Calculated properties

formula  space group  method  volume-normalised absorption cross-section of a small spherical particle in water over 400–700 nm [μm²/μm³]  volume-normalised absorption cross-section of a small spherical particle in water over 700–1350 nm [μm²/μm³]
cubic ZnPdSc2  Fm-3m, no. 225  r2SCAN meta-GGA  25  9.8
Sr2Mg3  Cmce  r2SCAN meta-GGA  43  3.9
tetragonal Pt4IrSc5  P4/mmm, no. 123  r2SCAN meta-GGA  31  5.2
rhombohedral Hf4C2Bi  R-3m, no. 166  r2SCAN meta-GGA  21  4.6
Cu2PdTe2Se  C2/m  r2SCAN meta-GGA  33  5.8
Sc2Pt2In  Immm  r2SCAN meta-GGA  16  7.7
orthorhombic Ni5Ti3  Ibam, no. 72  r2SCAN meta-GGA  9.0  4.0
SrSbAs  Cmm2  r²SCAN+rVV10  20  3.3